Simulation summary

formula, method, maximum niobium-93 nuclear quadrupole resonance (NQR) line frequency [MHz]
niobium indium carbide MAX phase, r2SCAN+rVV10, 5.19